Calculations on the gas-phase dissociation i-C3F7OCH3⁻ (in loosely held pieces) → CH3OC(CF3)2 + F⁻ (parent molecule: heptafluoroisopropyl methyl ether) with ωB97M-V//ωB97X-D3(BJ) (remark: not checked against measurements) yield a 0 K dissociation energy of 2.06 eV.
With ωB97M-V//ωB97X-D3(BJ), we obtain for the gas-phase dissociation ZnMe(NC4H8)⁻ → ZnMe + NC4H8⁻ (ligand: pyrrolidino) (remark: not checked against measurements; the ion is at best metastable) a 0 K dissociation energy of 2.12 eV.
With ωB97M-V//ωB97X-D3(BJ), we obtain for the gas-phase fragmentation [SeO<sub>2</sub>Br]⁺ (rearranged structure) → O⁺ + SeOBr (remark: not checked against measurements) a 0 K dissociation energy of 7.21 eV.
Calculations on the gas-phase dissociation MoO(acac)⁺ → MoO + acac⁺ (rearranged) (acac: acetylacetonato) with ωB97M-V//ωB97X-D3(BJ) (remark: not checked against measurements) yield a 0 K dissociation energy of 6.92 eV.
With ωB97M-V//ωB97X-D3(BJ), we obtain for the gas-phase dissociation SiMe3(NC4H8)⁺ → SiMe2(NC4H8) + CH3⁺ (ligand: pyrrolidino) (remark: not checked against measurements) a 0 K dissociation energy of 6.43 eV.
Calculations on the unimolecular dissociation pathway MoCl<sub>5</sub>(NH<sub>2</sub>)⁻ → NH<sub>2</sub>⁻ + MoCl<sub>5</sub> in vacuum with ωB97M-V//ωB97X-D3(BJ) (remark: not checked against measurements; far from the other functionals) yield a 0 K dissociation energy of 5.22 eV.
With ωB97M-V//ωB97X-D3(BJ), we obtain for formation of the W(OH)3⁻ product ion from gas-phase W(OH)4⁻ by OH loss (remark: not checked against measurements) a 0 K dissociation energy of 4.41 eV.
With ωB97M-V//ωB97X-D3(BJ), we obtain for the gas-phase dissociation InCl3(NMe3)⁺ (in loosely held pieces) → InCl3 + NMe3⁺ (remark: not checked against measurements) a 0 K dissociation energy of 0.36 eV.
With ωB97M-V//ωB97X-D3(BJ), we obtain for the unimolecular dissociation pathway Ti(SiCl<sub>3</sub>)Cl<sub>3</sub>⁻ → SiCl<sub>3</sub>⁻ + TiCl<sub>3</sub> in vacuum (remark: not checked against measurements) a 0 K dissociation energy of 2.05 eV.
Calculations on the gas-phase dissociation nPrOH⁺ → nPr + OH⁺ (parent molecule: 1-propanol) with ωB97M-V//ωB97X-D3(BJ) (remark: not checked against measurements) yield a 0 K dissociation energy of 7.21 eV.
Calculations on the gas-phase dissociation SnBrI3⁺ → SnI3⁺ + Br with ωB97M-V//ωB97X-D3(BJ) (remark: not checked against measurements) yield a 0 K dissociation energy of 1.23 eV.
With ωB97M-V//ωB97X-D3(BJ), we obtain for the gas-phase reaction SiHClBr<sub>2</sub>⁻ → SiHBr<sub>2</sub> + Cl⁻ (remark: not checked against measurements) a 0 K dissociation energy of 1.92 eV.
Calculations on anion dissociation (YBr<sub>2</sub>(NH<sub>2</sub>)⁻ → YBr(NH<sub>2</sub>)⁻ + Br, gas phase) with ωB97M-V//ωB97X-D3(BJ) (remark: not checked against measurements) yield a 0 K dissociation energy of 4.60 eV.
Calculations on the gas-phase reaction HfCl<sub>3</sub>(NCO)⁻ → HfCl<sub>2</sub>(NCO) + Cl⁻ with ωB97M-V//ωB97X-D3(BJ) (remark: not checked against measurements) yield a 0 K dissociation energy of 2.88 eV.
With ωB97M-V//ωB97X-D3(BJ), we obtain for the gas-phase dissociation CuCl(SMe2)⁻ (rearranged) → Cu(SMe2) + Cl⁻ (remark: not checked against measurements; the double hybrid and the other functionals disagree) a 0 K dissociation energy of 2.49 eV.
Calculations on the gas-phase fragmentation [CH<sub>2</sub>I<sub>2</sub>]⁺ (rearranged structure) → H⁺ + CHI<sub>2</sub> with ωB97M-V//ωB97X-D3(BJ) (remark: not checked against measurements) yield a 0 K dissociation energy of 8.46 eV.
Calculations on the gas-phase dissociation Mo(MeCp)(CO)(NO)⁺ → Mo(MeCp)(CO)⁺ + NO with ωB97M-V//ωB97X-D3(BJ) (remark: not checked against measurements; far from the other functionals; the double hybrid and the other functionals disagree) yield a 0 K dissociation energy of 2.32 eV.
Calculations on the unimolecular decomposition of the isolated Zr(SH)<sub>2</sub> cation to Zr(SH) + SH⁺ with ωB97M-V//ωB97X-D3(BJ) (remark: not checked against measurements; a ground state's spin is unsure) yield a 0 K dissociation energy of 7.70 eV.
With ωB97M-V//ωB97X-D3(BJ), we obtain for anion dissociation (HfCl<sub>3</sub>(OH)⁻ → HfCl<sub>2</sub>(OH)⁻ + Cl, gas phase) (remark: not checked against measurements) a 0 K dissociation energy of 4.89 eV.
With ωB97M-V//ωB97X-D3(BJ), we obtain for the gas-phase dissociation MoSCl3⁺ → MoSCl2 + Cl⁺ (remark: not checked against measurements) a 0 K dissociation energy of 7.89 eV.
Calculations on the gas-phase dissociation W(vinyl)F5⁻ → WF5 + C2H3⁻ with ωB97M-V//ωB97X-D3(BJ) (remark: not checked against measurements) yield a 0 K dissociation energy of 4.70 eV.
With ωB97M-V//ωB97X-D3(BJ), we obtain for the gas-phase dissociation HfCpMe⁺ → HfCp + CH3⁺ (remark: not checked against measurements) a 0 K dissociation energy of 6.78 eV.
With ωB97M-V//ωB97X-D3(BJ), we obtain for anion dissociation (RuI<sub>2</sub>(CO)<sub>3</sub>⁻ → RuI(CO)<sub>3</sub>⁻ + I, gas phase) (remark: not checked against measurements) a 0 K dissociation energy of 2.10 eV.
Calculations on the reaction C<sub>3</sub>H<sub>6</sub>⁺(g) → CH<sub>3</sub>CHCH(g) + H⁺(g) (parent molecule: propene) with ωB97M-V//ωB97X-D3(BJ) (remark: not checked against measurements) yield a 0 K dissociation energy of 8.75 eV.
With ωB97M-V//ωB97X-D3(BJ), we obtain for the gas-phase dissociation InMe2(OPh)⁺ → InMe2 + OPh⁺ (remark: not checked against measurements) a 0 K dissociation energy of 4.33 eV.
Calculations on the gas-phase dissociation VO(NH2)⁻ → V(NH2)⁻ + O with ωB97M-V//ωB97X-D3(BJ) (remark: not checked against measurements) yield a 0 K dissociation energy of 6.72 eV.
With ωB97M-V//ωB97X-D3(BJ), we obtain for the gas-phase dissociation MoO2(Me-amd)2⁻ (rearranged) → MoO(Me-amd)2⁻ + O (Me-amd: N,N'-dimethylacetamidinato) (remark: not checked against measurements) a 0 K dissociation energy of 6.42 eV.
With ωB97M-V//ωB97X-D3(BJ), we obtain for the gas-phase dissociation W(OMe)2⁺ → W(OMe)⁺ + OCH3 (remark: not checked against measurements) a 0 K dissociation energy of 5.59 eV.
Calculations on the gas-phase dissociation WF5(NHtBu)⁻ → WF5 + NHtBu⁻ with ωB97M-V//ωB97X-D3(BJ) (remark: not checked against measurements) yield a 0 K dissociation energy of 5.17 eV.
Calculations on the gas-phase dissociation SiHFCl⁺ → SiHF + Cl⁺ with ωB97M-V//ωB97X-D3(BJ) (remark: not checked against measurements) yield a 0 K dissociation energy of 8.33 eV.
Calculations on the gas-phase dissociation RhOCl⁻ → RhO⁻ + Cl with ωB97M-V//ωB97X-D3(BJ) (remark: not checked against measurements) yield a 0 K dissociation energy of 5.05 eV.
Calculations on the unimolecular decomposition of the isolated TiCl<sub>3</sub>(NCO) cation to TiCl<sub>3</sub> + NCO⁺ with ωB97M-V//ωB97X-D3(BJ) (remark: not checked against measurements) yield a 0 K dissociation energy of 4.49 eV.